DFT (PBEsol) predicts that the (001) surface of ZrGe₂ (space group Cmcm) (d_slab = 7.5 Å) has an E_vac − E_F of 4.21 eV.

RPBE predicts that a sheet of CdI2-type FeBr₂ (space group P3̄m1) (1L) has an E_vac − E_F of 4.99 eV.

DFT (PBE) predicts that the (100) surface of HfZrSi₂ (space group P2₁/c) (d_slab = 12.2 Å) has an E_vac − E_F of 4.41 eV.

DFT (r2SCAN) gives the (100) surface of Ga₃NSb₂ (space group I4̄m2) (d_slab = 7.8 Å) an E_vac − E_F of 4.37 eV.

DFT (PBE) predicts that the (010) surface of CoAs (space group Pnma) (d_slab = 7.0 Å) has an E_vac − E_F of 4.90 eV.

DFT (PBEsol) predicts that the (010) surface of FeCoAs2 (space group Pmn21) (5.2 Å film) (remark: doubtful) has an E_vac − E_F of 4.89 eV.

DFT (PBE) gives the (001) surface of B1 ZrC (d_slab = 18.7 Å) an E_vac − E_F of 4.05 eV. When ZrC (Fm-3m) is measured, the work function is 3.8 eV.

DFT (PBEsol) gives the (010) surface of TiWSi₄ (space group Amm2) (d_slab = 10.0 Å) an E_vac − E_F of 4.64 eV.